Compound & System & Theory & Remark & Ground-state QTAIM charge of Ti [e] & net Bader charge of the core-ionized titanium atom, core-hole charge included [e] & Initial-state ΔBE(Ti 2p3/2) range across like atoms (max − min) [eV] \\
\hline
pristine C54 TiSi$_2$(001) & surface Ti atom (bonded to 8 Si, and to Br of the adsorbate; 0.1 Å above the adsorbate-free surface's top heavy atom; one of 2 alike) beside reacted SiBr4 (split into Br2Si (on Si and Ti) and 2 × Br (on Ti)), coverage 0.64 per nm² & r2SCAN on r2SCAN+rVV10 geometries & the thin slab distorts; the surface is metastable, as it has a lower form; other products may be lower & 1.35 & 0.95 & 0.10 \\